Simulation summary

α-cristobalite SiO<sub>2</sub>(101) slab terminated by 4.9 single Si–OH groups per nm² of surface, etch step (*O)2SiF2 + H2O(g) + H2O(g) → (*O)SiF2(OH) + *OH + H2O(g) (H2O breaking the Si-O back bond, with a second H2O as the proton's relay; once the site has reacted with 1 HF), 1.63 nm² supercell
functional: HSE06-D3(BJ)//r2SCAN+rVV10 with a ωB97M-V cluster correction
remark: r2SCAN+rVV10 missed its lab check on barriers; a higher saddle may lie on the way; the saddle covers only a later part of the step; the saddle covers only part of the step
activation barrier relative to the adsorbed reactants: 1.03 eV
relative TS energy (separated reactants = 0): -0.32 eV
reverse barrier from the adsorbed products: 0.42 eV
effective activation energy E<sub>a</sub>,eff (largest rise from any state to any subsequent state, desorption included): 1.17 eV

2×1-reconstructed Si(100) with both atoms of each dimer terminated by one H apiece, reaction Si-H* + SiMe3(NMe2) → Si-SiMe3* + HNMe2 (SiMe3(NMe2) = (dimethylamino)trimethylsilane), 1.18 nm² surface unit cell
functional: optB88-vdW//r2SCAN+rVV10
remark: r2SCAN+rVV10 missed its lab check on barriers
activation energy from the adsorbed state: 1.23 eV
E<sub>TS</sub> − E(separated reactants): 0.62 eV